First-principles data

## Sc4ZrN5 (Immm), (010) surface, 6.7 Å film
GGA-PBEsol results
γ_surf: 1.49 J/m²

## ZrNi2Al5 (I4/mmm, no. 139), Ti incorporated on the Zr sublattice, 1-in-5 replacement
MS0 results
electronic density of states near the Fermi level (within about 0.4 eV): 0.311 states/eV per atom

## ScPdIn2 (C2/m, no. 12), Pb incorporated on the In sublattice (12-fold site), 1-in-16 replacement
HSE results
substitution energy: 0.25 eV

## Nb2C (diniobium carbide) (P-3m1, no. 164), Ag incorporated on the Nb sublattice, 1-in-18 replacement
vdW-DF3-opt1 results
remark: doubtful: it includes the strain energy of another functional's geometry
substitution energy: 2.85 eV

## Cr12Fe2Ru (I4/m, no. 87)
GGA-PBEsol results
cell volume per atom: 11.2 A^3/atom

## MgYPt2 (P4/mmm)
GGA-PBEsol results
elastic stiffness coefficient c33: 186.9 GPa
elastic stiffness coefficient c44: 45.68 GPa
Hill-averaged Poisson ratio: 0.350
polycrystalline longitudinal elastic wave velocity vl: 3.981 km s⁻¹
speed of sound (shear waves, polycrystal): 1.910 km s⁻¹
Debye temperature ΘD from the average sound velocity: 243.3 K

## La12AgAl3 (P4/mmm, no. 123), Cd incorporated on the Al sublattice (site 2 of 2), 1-in-6 replacement
r²SCAN+SOC results
remark: doubtful: it includes the strain energy of another functional's geometry
substitution energy: 0.30 eV

## BaAl2S2Se2 (Cccm), As substituting for S, 1 in 8
HSE results
computed largest energy gap near the Fermi level: 2.086 eV
computed gap between the highest occupied and lowest unoccupied levels: 1.220 eV
M_tot per cell: 1 μB
largest local spin magnetic moment μ_spin: 0.401 μB